With DFT-HSE06, we obtain for a neutral missing Ga atom (site 3 of 3) in Ba2Ga4In3Zn (P-4m2, No. 115) (30-atom simulation cell) a density of states within about 0.4 eV of the Fermi energy of 0.309 states/eV per atom.
With DFT-PBEsol, we obtain for Cd6SSe6Sn2Te (Amm2, No. 38) a density of states within about 0.4 eV of the Fermi energy of 0.179 states/eV per atom and an enthalpy of mixing ΔH_mix from the I4mm end members SnCd3SSe3 and SnCd3TeSe3 of -0.152 meV atom⁻¹.
Calculations on HfCoPtIn (R3m) with HSE12s yield a density of states within about 0.4 eV of the Fermi energy of 0.153 states/eV per atom and a maximum site-projected spin moment of 1.947 Bohr magnetons.
With DFT-r2SCAN, we obtain for a neutral missing Bi atom in BiFeO4 (Cmmm, No. 65) (24-atom simulation cell) a density of states within about 0.4 eV of the Fermi energy of 0.230 states/eV per atom, a spin polarization around the Fermi energy of 24.13 %, a total spin moment m_s of the cell of 14.97 Bohr magnetons and a maximum site-projected spin moment of 3.133 Bohr magnetons.
Calculations on a Zr substitutional on Pt in L12 Pt3Ti (Pm-3m, No. 221) (doped with 8.33% zirconium) with DFT-PBEsol yield a density of states within about 0.4 eV of the Fermi energy of 0.727 states/eV per atom.
Calculations on C2CuSc2 (C2/m, No. 12) with DFT-r2SCAN yield a density of states within about 0.4 eV of the Fermi energy of 0.401 states/eV per atom.
With HISS, we obtain for Al2CoRu7Ti6 (C2, No. 5) a density of states within about 0.4 eV of the Fermi energy of 0.199 states/eV per atom.
Calculations on a W substitutional on Mo in CoMo2Rh (P4/mmm, No. 123) (site fraction 1/16) with BLYP yield a density of states within about 0.4 eV of the Fermi energy of 0.757 states/eV per atom.
With DFT-PBEsol, we obtain for a Ti substitutional on Rh (12-fold site) in Al5Rh2 (P63/mmc, No. 194) (site fraction 1/8) a density of states within about 0.4 eV of the Fermi energy of 0.337 states/eV per atom.
With DFT-r2SCAN, we obtain for O2V (P-1, No. 2) a density of states within about 0.4 eV of the Fermi energy of 0.263 states/eV per atom, a spin polarization around the Fermi energy of 99.74 % and a maximum site-projected spin moment of 1.462 Bohr magnetons.
With DFT-r2SCAN, we obtain for a Nb substitutional on Si in Si2Ta (P3112, No. 151) (site fraction 1/18) a density of states within about 0.4 eV of the Fermi energy of 0.317 states/eV per atom.
With HISS, we obtain for a neutral As antisite on the Ti site in a sheet of AsSiTe2Ti2 (24-atom simulation cell) a density of states within about 0.4 eV of the Fermi energy of 0.257 states/eV per atom.
Calculations on a neutral Nb interstitial in Nb10Sn7 (P-31m) (34-atom cell) with DFT-HSE06 yield a density of states within about 0.4 eV of the Fermi energy of 0.472 states/eV per atom.
Calculations on a neutral Sc antisite on the Al site in AgAlSc4Zn2 (R-3m, No. 166) (32-atom simulation cell) with DFT-r2SCAN yield a density of states within about 0.4 eV of the Fermi energy of 0.850 states/eV per atom.
Calculations on V substituting for Ru in RuB2 (Pmmn) (1 in 8) with r²SCAN+D3(BJ) yield a density of states within about 0.4 eV of the Fermi energy of 0.187 states/eV per atom.
With MS1, we obtain for a Ga substitutional on Zn in Sr4Zn (I4/mmm, No. 139) (site fraction 1/5) a density of states within about 0.4 eV of the Fermi energy of 1.004 states/eV per atom.
Calculations on Zr substituting for Ti (14-fold site) in Ti3SiC (Cmcm) (1 in 18) with DFT-PBEsol yield a density of states within about 0.4 eV of the Fermi energy of 0.602 states/eV per atom.
With DFT-PBEsol, we obtain for AgBi2Pt (P-3m1, No. 164) a density of states within about 0.4 eV of the Fermi energy of 0.386 states/eV per atom.
Calculations on Al8Ni6Zn (R-3, No. 148) with DFT-HSE06 yield a density of states within about 0.4 eV of the Fermi energy of 0.238 states/eV per atom.
Calculations on AlAs4Ga5P2 (C2/m, No. 12) with DFT-r2SCAN yield a density of states within about 0.4 eV of the Fermi energy of 0.444 states/eV per atom, a Hill-averaged shear modulus G_H of 29.59 GPa, a VRH-averaged elastic modulus E of 79.60 GPa, a ν_VRH of 0.345, a polycrystalline longitudinal sound velocity of 4.716 km s⁻¹ and a polycrystalline transverse sound velocity of 2.294 km s⁻¹.
With AM05, we obtain for a neutral missing Cu atom in Au2Cu2Sn (P4/mbm, No. 127) (30-atom simulation cell) a density of states within about 0.4 eV of the Fermi energy of 0.280 states/eV per atom.
Calculations on a neutral missing Au atom (11-fold site) in AuIn2Ni2 (P3m1, No. 156) (30-atom simulation cell) with r²SCAN+rVV10 yield a density of states within about 0.4 eV of the Fermi energy of 0.577 states/eV per atom.
Calculations on AlB2-type TaB2 (P6/mmm) with DFT-HSE06 yield a density of states within about 0.4 eV of the Fermi energy of 0.276 states/eV per atom.
With DFT-r2SCAN, we obtain for Pb substituting for Ge in Sc3NiGa3Ge2 (P31m) (1 in 6) a density of states within about 0.4 eV of the Fermi energy of 0.467 states/eV per atom.
With DFT-r2SCAN, we obtain for P substituting for N in Sr2RhPtN (P4/mmm) (1 in 6) a density of states within about 0.4 eV of the Fermi energy of 0.364 states/eV per atom.
Calculations on a neutral N interstitial in In6Al2N5P3 (Cm) (32-atom cell) with TASK yield a density of states within about 0.4 eV of the Fermi energy of 0.097 states/eV per atom.
With HISS, we obtain for Pt3Ag2Cu2 (C2/m) a density of states within about 0.4 eV of the Fermi energy of 0.298 states/eV per atom.
Calculations on La2Cu2O5 (Cm) with DFT-r2SCAN yield a density of states within about 0.4 eV of the Fermi energy of 0.196 states/eV per atom, a spin polarization around the Fermi energy of -37.49 % and a maximum site-projected spin moment of 0.509 Bohr magnetons.
With DFT (LDA), we obtain for an Ag substitutional on Pt in PtRu2Sc3 (P-3m1, No. 164) (site fraction 1/6) a density of states within about 0.4 eV of the Fermi energy of 0.424 states/eV per atom.
With DFT-HSE06, we obtain for a neutral Ga antisite on the Mg site in Ga5Mg6N (R-3c, No. 167) (24-atom simulation cell) a density of states within about 0.4 eV of the Fermi energy of 0.249 states/eV per atom.
With r²SCAN+D3(BJ), we obtain for a neutral missing Se atom (site 6 of 9) in HfPt4Se9Te (P3m1, No. 156) (45-atom simulation cell) a density of states within about 0.4 eV of the Fermi energy of 0.237 states/eV per atom.
With DFT-PBEsol, we obtain for Al2SmZn2 (I4/mmm, No. 139) (remark: not the ground state) a density of states within about 0.4 eV of the Fermi energy of 1.848 states/eV per atom, a spin polarization around the Fermi energy of 80.20 % and a maximum site-projected spin moment of 5.572 Bohr magnetons.